Computed values

compound & symmetry & system & functional & remark & result \\
\hline
AgHg2InS4 & I-42m & conduction electrons & r2SCAN with spin–orbit coupling & The undoped crystal's own electrons and holes change the coefficient by 10 μV/K or more up to 10¹⁸ per cm³ at 600 K and up to 10¹⁹ at 900 K, and the second set's often at heavier doping and lower temperature too. Those values hang on the gap, and on giving electrons and holes the same relaxation time. r2SCAN usually makes a gap too narrow. HSE06 gives these bands a gap of 0.90 eV & highest power factor over relaxation time (with a coefficient of at least 100 microvolt per K, 900 K) 4.9 ×10¹⁰ W/(m K² s) \\
Cd4OS3 & Pmn21 & holes & r2SCAN with spin–orbit coupling & The undoped crystal's own electrons and holes change the coefficient by 10 μV/K or more up to 10¹⁸ per cm³ at 900 K, and the second set's often at heavier doping and lower temperature too. Those values hang on the gap, and on giving electrons and holes the same relaxation time. r2SCAN usually makes a gap too narrow. HSE06 gives these bands a gap of 1.77 eV & highest power factor over relaxation time (300 K) 11 ×10¹⁰ W/(m K² s); highest power factor over relaxation time (600 K) 29 ×10¹⁰ W/(m K² s); highest power factor over relaxation time (900 K) 43 ×10¹⁰ W/(m K² s) \\